DFT results

BN (10-10) surface (P6<sub>3</sub>mc), WZ, 19.8 Å slab, (1×1) relaxed, cut through a 1.47 Å layer gap, B+N termination on each face, N site 2.17 Å below the top atom | r2SCAN | outward displacement from the ideal bulk position -0.01 angstrom | in-plane displacement from the bulk position 0.00 angstrom | partial charge from Bader analysis -2.23 e | minimum N-B distance 1.548 angstrom